| formula | symmetry | system | functional | result |
|---|---|---|---|---|
| ordered Sn0.375Si0.625 | Cm, monoclinic | -1.2% [100] uniaxial strain | LDA | cell length a 26.54 Å; lattice parameter b 4.064 Å; c 7.202 Å; crystal density 4.263 g cm⁻³; nearest-neighbor distance averaged over all atoms 2.448 Å; d_min(Sn–first shell) 2.519 Å |
| TiTaNbC3 | I4mm | +0.5% uniaxial strain along [110] | r²SCAN | cell length a 3.144 Å; c 13.27 Å; crystal density 9.059 g cm⁻³; nearest-neighbor distance averaged over all atoms 2.173 Å; d_min(C–first shell) 2.159 Å; largest C–ligand distance in the first coordination shell 2.295 Å |